| Formula | Space group | Case | Functional | Remark | Conduction-band effective mass [mₑ] | measured |
|---|---|---|---|---|---|---|
| Al6 Si5 | R-3c | under an applied pressure of 5 GPa | vdW-DF3-opt2 | - | 0.23 | - |
| BaLaNiSbO6 | Cm | - | SOGGA11 | doubtful | 1.79 | - |
| C2 Fe1 Li1 O6 | R-3 | - | DFT-HSE06 | not the ground state; doubtful | 2.27 | - |
| Tl4MnSnF12 | R-3m | +0.5% biaxial strain in the (0001) plane | DFT-r2SCAN | - | 4.65 | - |
| Xe | Im-3m | - | HSE06+D3 | - | 0.45 | - |
| As4 Ir1 Rh3 Ti4 | P-43m | at the lattice parameters of Hf4IrRh3As4 | DFT-PBEsol | - | 0.66 | - |
| C4H9NO4Se | Pc | under an applied pressure of 1 GPa | r2SCAN+D3(BJ) | doubtful | 2.83 | - |
| O4 Ti1 Zr1 | C2/m | - | DFT-PBEsol | doubtful | 3.57 | - |
| Cd1 Mg1 S4 Zn2 | R3m | - | LAK | - | 0.23 | - |
| Cu2CdSiS2Se2 | C2 | - | DFT-r2SCAN | - | 0.16 | - |
| α-HgS | - | under an applied pressure of 0.5 GPa | HSE06+D3 | - | 0.51 | HgS (sphalerite, F-43m) at ambient pressure: electron mass = 0.045 m_e |
| Cs3 F4 In1 | R3m | - | DFT-r2SCAN | - | 0.68 | - |
| O4 Pb3 | Pbam | - | HSEsol+SOC | - | 0.45 | - |
| B2 Ge2 H12 N2 | P21/c | under an applied pressure of 1 GPa | LAK | - | 0.63 | - |
| P2 S1 Se1 Te1 | C2/m | - | r2SCAN+D3(BJ) | - | 0.31 | - |
| Mg1 O6 Sn5 | P4mm | under biaxial strain of -1% in the (001) plane | DFT-r2SCAN | - | 0.37 | - |
| C1 O2 | P42/mnm | under an applied pressure of 1.5 GPa | sX-LDA | - | 0.66 | - |
| C8 Hf3 Si5 | P3m1 | - | DFT-r2SCAN | - | 0.96 | - |
| ZrS2 | P63mc | - | r2SCAN+rVV10 | - | 0.71 | - |
| Cd8 Mg2 S1 Se1 Te8 | P1 | under an applied pressure of 1.5 GPa | DFT-r2SCAN | - | 0.13 | - |
| O6 Sc2 Sr3 | I4/mmm | +2.25% shear, axes [100] and [001] | r2SCAN+rVV10 | - | 1.30 | - |
| Ag1 Al1 Cl6 Fr1 K1 | F-43m | - | DFT-r2SCAN | - | 0.34 | - |
| CaLa2HfO6 | P-6m2 | - | DFT-r2SCAN | - | 0.79 | - |
| C1 O1 S1 | R3m | under biaxial strain of +1% in the (10-10) plane | TASK | doubtful | 3.40 | - |
| Co1 K1 O2 | P63/mmc | - | DFT-PBEsol | - | 1.42 | - |
| Ge2 Sb1 Sc1 Te5 | P3m1 | - | DFT (LDA) | - | 0.21 | - |
| K1 Rh1 S2 | R3m | - | DFT-r2SCAN | - | 0.45 | - |
| C1 Cl1 N1 | I4mm | - | r2SCAN+D3(BJ) | doubtful | 1.25 | - |
| Mg1 Pb1 Te6 Zn4 | P3m1 | - | GLLB-SC | - | 0.73 | - |
| Ba1 O2 Pb1 | P4/mmm | - | DFT (LDA) | - | 0.13 | - |
| Se3 Te2 | Cc | under biaxial strain of +3.6% in the (001) plane | rev-vdW-DF2 | - | 0.44 | - |
| C8H6Cl4 | P-1 | - | DFT (LDA) | doubtful | 2.22 | - |